Relaxed structures from a DFT study of the recoil ejection of HCl from the surface of hydroxylated monoclinic HfO2(001), with 7.6 bridging OH per nm², then modified (added HCl: 7.6 per nm²)

They can include metastable forms, forms that only their symmetry keeps from distorting, and reference structures, such as a clean host or a free molecule. Many lattices were held, and may come from another functional. Learned potentials proposed many of the starting structures, and made any amorphous part.

A slab (8 Cl, 24 H, 32 Hf and 72 O atoms), relaxed in r2SCAN with the first 36 atoms held:
136
Lattice="10.179 0 0 0 10.3684 0 0 0 27.8" pbc="T T F"
H 3.292 1.962 2
H 8.381 1.962 2.001
H 3.289 7.146 2
H 8.379 7.145 2
O 3.831 1.323 2.473
O 8.92 1.323 2.473
O 3.829 6.508 2.472
O 8.919 6.507 2.472
H 0.565 0.193 2.641
H 5.654 0.192 2.641
H 0.564 5.377 2.64
H 5.653 5.374 2.643
O 4.339 3.886 2.775
O 9.429 3.885 2.775
O 4.34 9.069 2.774
O 9.429 9.069 2.774
O 1.188 0.791 3.1
O 6.277 0.791 3.099
O 1.187 5.975 3.099
O 6.276 5.973 3.1
Hf 2.993 4.966 3.691
Hf 8.083 4.966 3.691
Hf 2.994 10.15 3.691
Hf 8.083 10.15 3.691
Hf 5.069 2.405 3.925
Hf 10.159 2.406 3.925
Hf 5.069 7.59 3.924
Hf 10.158 7.59 3.924
O 1.733 3.438 4.218
O 6.823 3.437 4.218
O 1.733 8.621 4.218
O 6.823 8.621 4.218
O 3.591 1.225 5.029
O 8.681 1.225 5.029
O 3.591 6.409 5.028
O 8.681 6.409 5.028
O 4.033 3.888 5.298
O 9.123 3.889 5.299
O 4.033 9.073 5.299
O 9.122 9.073 5.299
O 0.807 1.659 5.841
O 5.897 1.658 5.838
O 0.807 6.844 5.841
O 5.897 6.842 5.837
Hf 2.461 2.777 6.186
Hf 7.552 2.775 6.185
Hf 2.462 7.96 6.186
Hf 7.552 7.959 6.185
Hf 4.709 0.209 6.644
Hf 9.799 0.207 6.643
Hf 4.709 5.393 6.642
Hf 9.8 5.393 6.646
O 1.322 4.29 6.901
O 6.409 4.287 6.9
O 1.321 9.471 6.901
O 6.409 9.47 6.9
O 3.124 1.326 7.609
O 8.216 1.324 7.607
O 3.125 6.509 7.609
O 8.215 6.509 7.609
O 3.622 3.832 7.842
O 8.709 3.831 7.844
O 3.621 9.016 7.844
O 8.71 9.013 7.845
O 0.347 0.857 8.521
O 5.439 0.866 8.516
O 0.346 6.043 8.527
O 5.441 6.051 8.514
Hf 2.075 4.955 8.793
Hf 7.159 4.954 8.786
Hf 2.072 10.136 8.789
Hf 7.16 10.137 8.787
Hf 4.266 2.378 9.241
Hf 9.364 2.374 9.239
Hf 4.271 7.559 9.242
Hf 9.358 7.559 9.246
O 0.911 3.424 9.477
O 5.994 3.431 9.487
O 0.906 8.61 9.487
O 5.994 8.62 9.492
O 2.681 1.264 10.22
O 7.773 1.263 10.216
O 7.77 6.447 10.222
O 2.681 6.453 10.224
O 3.205 3.969 10.397
O 8.293 3.971 10.397
O 3.205 9.155 10.398
O 8.291 9.152 10.399
O 4.965 1.752 11.16
O 10.05 1.769 11.164
O 4.973 6.941 11.151
O 10.038 6.954 11.185
Hf 1.639 2.789 11.374
Hf 6.724 2.774 11.37
Hf 1.631 7.969 11.38
Hf 6.727 7.968 11.381
Hf 3.782 0.208 11.848
Hf 8.871 0.209 11.847
Hf 8.862 5.381 11.847
Hf 3.79 5.408 11.868
O 0.499 4.408 11.986
O 5.58 4.372 12.017
O 0.5 9.587 12.005
O 5.583 9.572 12.024
H 1.061 5.052 12.487
H 1.058 10.225 12.514
H 6.112 4.953 12.601
H 6.129 10.177 12.577
O 2.104 1.201 12.696
O 7.204 1.206 12.706
O 2.079 6.382 12.7
O 7.227 6.393 12.71
O 2.876 3.729 12.812
O 7.966 3.718 12.81
O 2.882 8.908 12.813
O 7.966 8.921 12.819
H 2.197 1.364 13.65
H 7.338 1.374 13.655
H 2.207 6.541 13.65
H 7.172 6.533 13.67
H 7.871 3.624 13.772
H 2.789 3.669 13.78
H 7.907 8.831 13.787
H 2.779 8.852 13.779
Cl 4.479 6.024 14.208
Cl 4.453 0.778 14.281
Cl 9.572 0.779 14.263
Cl 9.609 5.795 14.337
H 5.676 2.258 15.145
H 0.562 9.631 15.126
H 0.725 4.235 15.247
H 8.501 7.178 15.509
Cl 6.642 2.972 15.676
Cl 1.638 3.444 15.742
Cl 1.391 8.753 15.654
Cl 7.547 8.005 15.862
